Simulation summary

| crystal | system | functional | remark | Gibbs energy of the seventh transition state relative to the separated reactants (Si-N breaks, 25 °C) [kJ/mol] | G(product complex) − G(separated reactants) at 25 °C [kJ mol⁻¹] |
|---|---|---|---|---|---|
| reaction of H3O⁺(aq) with the SiCN model cluster Si(NH2)3-N(CH3)SiH3 that hydrolyzes the Si–N bond | 3 further explicit waters, etchant at 1 mol/L, associative path | r2SCAN-D4/SMD//B3LYP-D4 | this method missed its lab check | -61.4 | -148.2 |